DFT results

Within AM05, Rh5Cu (space group C2/m, no. 12) is found to have a mean density of states in a window of roughly ±0.2 eV centred on EF of 1.612 states/eV per atom.